Simulation summary

r2SCAN meta-GGA gives ordered LiCd₀.₅Mg₀.₅ (space group F-43m) a lowest zone-center optical phonon frequency (negative if imaginary) of 158.3 1/cm.
DFT (PBEsol) gives MgNa₂SnS₄ (space group P-42m) a lowest zone-center optical phonon frequency (negative if imaginary) of 73.45 1/cm.
r2SCAN meta-GGA predicts that LiAgSi2 (space group P-6m2) has a lowest zone-center optical phonon frequency (negative if imaginary) of 68.36 1/cm.
PET-OMat-S (machine-learned potential) predicts that Ba₃Sb₂Si₂ (space group Immm) has a lowest zone-center optical phonon frequency (negative if imaginary) of -104.7 1/cm.
EAM (force field) gives CoNi4 (space group R-3m) a lowest zone-center optical phonon frequency (negative if imaginary) of 30.97 1/cm.
SevenNet-l3i5 (machine-learned potential) gives La₂BiAsO₄Te₂ (space group Amm2) a lowest zone-center optical phonon frequency (negative if imaginary) of -76.69 1/cm.
DFT (PBEsol) gives Ti₂ReIr₂CoAl₂ (space group P-4m2) a lowest zone-center optical phonon frequency (negative if imaginary) of 121.0 1/cm.
HSE06 hybrid DFT gives Pd₂CuSn (space group P4/mmm) a lowest zone-center optical phonon frequency (negative if imaginary) of 85.85 1/cm.
r2SCAN meta-GGA gives GaBPAs (space group R3m) (+2.4% biaxial strain in the (0001) plane, other dimensions held) a lowest zone-center optical phonon frequency (negative if imaginary) of 113.5 1/cm.
PET-OMat-S (machine-learned potential) predicts that NbIr₂ (space group Fd-3m) has a lowest zone-center optical phonon frequency (negative if imaginary) of -99.54 1/cm.
DFT (PBEsol) predicts that FeNiAg₂ (space group P4mm) has a lowest zone-center optical phonon frequency (negative if imaginary) of 93.14 1/cm.
PET-OMat-S (machine-learned potential) predicts that Mg₂Sc₂Co (space group I4/mmm) has a lowest zone-center optical phonon frequency (negative if imaginary) of 112.2 1/cm.
HSE06 hybrid DFT predicts that LaAu4Al3 (space group P4/mmm) has a lowest zone-center optical phonon frequency (negative if imaginary) of 42.46 1/cm.
DFT (PBEsol) gives Co3Ag4Cu5 (space group P3m1) a lowest zone-center optical phonon frequency (negative if imaginary) of 24.20 1/cm.
PET-MAD-S 1.6 (machine-learned potential) predicts that Cs₂Na₂HgSb₂ (space group R-3m) has a lowest zone-center optical phonon frequency (negative if imaginary) of 17.72 1/cm.
DFT (PBEsol) predicts that LaPt3B (space group P4mm) has a lowest zone-center optical phonon frequency (negative if imaginary) of 83.36 1/cm.
DFT (PBEsol) predicts that AuCu₂InSn₄ (space group P-3m1) has a lowest zone-center optical phonon frequency (negative if imaginary) of 48.47 1/cm.
DFT (PBEsol) gives Sr₃TiSnO₇ (space group I4mm) a lowest zone-center optical phonon frequency (negative if imaginary) of -96.56 1/cm, an ε_∞ (isotropic average) of 4.666, a mean long-wavelength refractive index of 2.160 and a birefringence Δn (n_e − n_o) of -0.028.
PET-OMat-S (machine-learned potential) gives Na₂TlBr₃ (space group Immm) a lowest zone-center optical phonon frequency (negative if imaginary) of 23.27 1/cm.
PET-MAD-S 1.6 (machine-learned potential) predicts that MgAu₅Hg₂ (space group I4/mmm) has a lowest zone-center optical phonon frequency (negative if imaginary) of 27.21 1/cm.
WC predicts that PtS (space group P4₂/mmc) (+0.75% (001) biaxial strain) has a lowest zone-center optical phonon frequency (negative if imaginary) of 105.2 1/cm.
vdW-DF-cx gives CsNbO₃ (space group R3m) a lowest zone-center optical phonon frequency (negative if imaginary) of 156.0 1/cm.
MACE-MPA-0 (machine-learned potential) predicts that Co₃Ir₃Al₅Ge (space group Cmm2) has a lowest zone-center optical phonon frequency (negative if imaginary) of 106.1 1/cm.
EAM (force field) predicts that Ag3Ni3Al (space group R3m) has a lowest zone-center optical phonon frequency (negative if imaginary) of 37.84 1/cm.
PET-OMat-S (machine-learned potential) gives Pt₇Pd₂ (space group P-31m) a lowest zone-center optical phonon frequency (negative if imaginary) of 62.57 1/cm.
PET-OMat-S (machine-learned potential) predicts that Zr₂PtRu₃Si₄ (space group P-4m2) has a lowest zone-center optical phonon frequency (negative if imaginary) of -78.13 1/cm.
SevenNet-l3i5 (machine-learned potential) gives ScTiNi (space group Pnma) (remark: doubtful: it relaxed to a cell whose proportions differ from the given one's by over 8%) a lowest zone-center optical phonon frequency (negative if imaginary) of 94.75 1/cm.
rVV10 gives Xe (space group P6₃/mmc) (pressurized to 1.5 GPa) a lowest zone-center optical phonon frequency (negative if imaginary) of 34.47 1/cm.
PET-MAD-S 1.6 (machine-learned potential) predicts that Ga₇Bi₃As₂Sb₂ (space group R3m) has a lowest zone-center optical phonon frequency (negative if imaginary) of 23.92 1/cm.
DFT (PBEsol) gives KNaLiAg₃P₂ (space group R3m) a lowest zone-center optical phonon frequency (negative if imaginary) of 48.22 1/cm, an onset energy of strong light absorption (abs. coeff. 10/μm) of 1.183 eV, an index of refraction at 589 nm of 3.510, an index of refraction at 193 nm of 1.024 and an extinction coefficient κ (λ = 193 nm) of 1.379.
DFT (PBEsol) gives SrCu₄Sb₄ (space group I4/m) a lowest zone-center optical phonon frequency (negative if imaginary) of 53.01 1/cm.
CHGNet 0.3.0 (machine-learned potential) predicts that Ba₂HfFeO₆ (space group Fm-3m) has a lowest zone-center optical phonon frequency (negative if imaginary) of 93.16 1/cm.